tetragonal perovskite BaTiO$_3$, under uniaxial strain of +2.4% in the [110] direction, other dimensions fixed
functional: vdW-DF-C09
energy difference ΔE with respect to the unstrained lattice: 7.254 meV/atom
tension-positive uniaxial stress: 7.541 GPa